a-InGaZnO₄ at a low density of 5.53 g/cm³, O atom (bonded to 3 In and 1 Zn; 2.96 Å from the defect) at an O vacancy holding one H (charge +1; as H on metal; the missing O was bonded to 3 In and 1 Ga; nearest metals Ga at 1.9 Å, In at 2.3 Å, In at 2.4 Å, In at 2.5 Å and In at 3.0 Å); DFT (r2SCAN) (remark: not checked against measurements; a learned potential made the glass; without the cell's charged background, about 0.2 eV higher per unit of positive charge; with the core hole its sign may differ); initial-state O 1s binding-energy shift (relative to its element's mean in the defect-free film): 0.58 eV; initial-state O 1s binding-energy shift (relative to the same atom without the defect): 0.17 eV
amorphous indium zinc oxide with an atomic In:Zn ratio of 1:3, O atom (bonded to 1 In and 3 Zn; 2.88 Å from the defect) at interstitial H (charge -1; as H on metal; nearest metals Zn at 1.6 Å, Zn at 1.7 Å, Zn at 2.6 Å, Zn at 2.6 Å and Zn at 2.8 Å); DFT (r2SCAN) (remark: not checked against measurements; a learned potential made the glass; usually not the lowest form at this charge; includes a lasting rearrangement of the glass; without the cell's charged background, about 0.2 eV higher per unit of positive charge; with the core hole its sign may differ); initial-state O 1s binding-energy shift (relative to its element's mean in the defect-free film): 0.46 eV; initial-state O 1s binding-energy shift (relative to the same atom without the defect): -0.15 eV
non-crystalline In–Ga–Zn oxide with [In]:[Ga]:[Zn] = 4:2:3, O atom (bonded to 2 In and 2 Ga; 2.74 Å from the defect) at an O vacancy (charge +2; the missing O was bonded to 1 In, 2 Ga and 1 Zn; nearest metals In at 2.2 Å, Ga at 2.2 Å, Ga at 2.4 Å, Zn at 3.1 Å and Ga at 3.2 Å); DFT (r2SCAN) (remark: not checked against measurements; a learned potential made the glass; the structure isn't a minimum in HSE06; without the cell's charged background, about 0.2 eV higher per unit of positive charge; with the core hole its sign may differ); initial-state O 1s binding-energy shift (relative to its element's mean in the defect-free film): 0.80 eV; initial-state O 1s binding-energy shift (relative to the same atom without the defect): 0.24 eV
non-crystalline In–Ga–Zn oxide with [In]:[Ga]:[Zn] = 2:1:2, O atom (bonded to 3 In and 1 Zn; 3.10 Å from the defect) at an O vacancy (charge 0; the missing O was bonded to 2 In, 1 Ga and 1 Zn; nearest metals Zn at 1.5 Å, In at 1.9 Å, Ga at 2.5 Å, In at 2.6 Å and Zn at 3.1 Å); DFT (r2SCAN) (remark: not checked against measurements; a learned potential made the glass; with the core hole its sign may differ); initial-state O 1s binding-energy shift (relative to its element's mean in the defect-free film): 0.09 eV; initial-state O 1s binding-energy shift (relative to the same atom without the defect): -0.07 eV
amorphous indium gallium oxide with an atomic In:Ga ratio of 3:1, O atom (bonded to 2 In and 1 Ga; 3.68 Å from the defect) at interstitial H (charge -1; as a hydroxyl; nearest metals In at 2.6 Å, In at 2.6 Å, In at 2.6 Å, In at 2.8 Å and In at 3.1 Å); DFT (r2SCAN) (remark: not checked against measurements; a learned potential made the glass; it may ionize in a larger cell; metals trap two of the electrons, and in HSE06 such forms are almost never as stable as charge +1; includes a lasting rearrangement of the glass; without the cell's charged background, about 0.2 eV higher per unit of positive charge; with the core hole its sign may differ); initial-state O 1s binding-energy shift (relative to its element's mean in the defect-free film): -0.42 eV; initial-state O 1s binding-energy shift (relative to the same atom without the defect): -0.16 eV
Ga₂O₃ with an amorphous structure, O atom (bonded to 3 Ga; 2.50 Å from the defect) at interstitial H (charge -1; as H on metal; nearest metals Ga at 1.6 Å, Ga at 2.2 Å, Ga at 2.5 Å, Ga at 2.6 Å and Ga at 3.2 Å); DFT (r2SCAN) (remark: not checked against measurements; a learned potential made the glass; usually not the lowest form at this charge; includes a lasting rearrangement of the glass; without the cell's charged background, about 0.2 eV higher per unit of positive charge; with the core hole its sign may differ); initial-state O 1s binding-energy shift (relative to its element's mean in the defect-free film): 0.23 eV; initial-state O 1s binding-energy shift (relative to the same atom without the defect): 0.18 eV
amorphous In-Ga-Zn oxide (In:Ga:Zn = 2:1:3), O atom (bonded to 2 In and 2 Zn; 2.90 Å from the defect) at interstitial H (charge +1; as a hydroxyl; nearest metals Zn at 2.3 Å, In at 2.3 Å, Zn at 2.4 Å, Ga at 2.7 Å and Zn at 3.0 Å); DFT (r2SCAN) (remark: not checked against measurements; a learned potential made the glass; without the cell's charged background, about 0.2 eV higher per unit of positive charge; with the core hole its sign may differ); initial-state O 1s binding-energy shift (relative to its element's mean in the defect-free film): 0.13 eV; initial-state O 1s binding-energy shift (relative to the same atom without the defect): 0.17 eV
non-crystalline In–Ga–Zn oxide with [In]:[Ga]:[Zn] = 1:3:2, O atom (bonded to 2 Ga and 2 Zn; 3.81 Å from the defect) at interstitial H (charge -1; as a hydroxyl; nearest metals Ga at 2.4 Å, Zn at 2.5 Å, In at 3.1 Å, Ga at 3.4 Å and Zn at 3.7 Å); DFT (r2SCAN) (remark: not checked against measurements; a learned potential made the glass; it may ionize in a larger cell; metals trap two of the electrons, and in HSE06 such forms are almost never as stable as charge +1; without the cell's charged background, about 0.2 eV higher per unit of positive charge; with the core hole its sign may differ); initial-state O 1s binding-energy shift (relative to its element's mean in the defect-free film): -0.22 eV; initial-state O 1s binding-energy shift (relative to the same atom without the defect): 0.10 eV
non-crystalline In–Ga–Zn oxide with [In]:[Ga]:[Zn] = 2:1:1, O atom (bonded to 3 In and 1 Ga; 3.21 Å from the defect) at interstitial H (charge +1; as a hydroxyl; nearest metals Zn at 2.3 Å, In at 2.6 Å, In at 2.7 Å, In at 2.9 Å and In at 2.9 Å); DFT (r2SCAN) (remark: not checked against measurements; a learned potential made the glass; without the cell's charged background, about 0.2 eV higher per unit of positive charge; with the core hole its sign may differ); initial-state O 1s binding-energy shift (relative to its element's mean in the defect-free film): -0.47 eV; initial-state O 1s binding-energy shift (relative to the same atom without the defect): 0.12 eV